{"compound": "amorphous In-Ga-Zn oxide (In:Ga:Zn = 3:2:1)", "system": "In atom (with a share of the trapped electrons; neighbours O at 2.03, 2.22, 2.24 and 2.27 Å; nearest metal Ga at 2.69 Å; 1.77 Å from the defect) at an O vacancy (charge 0; the missing O was bonded to 3 In and 1 Ga; nearest metals Ga at 1.4 Å, In at 1.8 Å, In at 2.3 Å, In at 2.9 Å and Ga at 3.7 Å)", "method": "r2SCAN meta-GGA", "remark": "such values missed their lab check, which had only other elements; a learned potential made the glass; the structure isn't a minimum in HSE06; the sign means little, as η is near 1", "quadrupole coupling C_Q of ¹¹⁵In [MHz]": 166, "field-gradient asymmetry η": 0.91}
{"compound": "amorphous In-Zn oxide (In:Zn = 1:1)", "system": "In atom (bonded to 6 O; 3.43 Å from the defect) at interstitial H (charge -1; as a hydroxyl; nearest metals Zn at 2.5 Å, Zn at 2.5 Å, Zn at 2.6 Å, In at 2.6 Å and In at 2.6 Å)", "method": "LAK on r2SCAN geometries", "remark": "such values missed their lab check, which had only other elements; a learned potential made the glass; metals trap two of the electrons, and in HSE06 such forms are almost never as stable as charge +1; the sign means little, as η is near 1", "quadrupole coupling C_Q of ¹¹⁵In [MHz]": -156}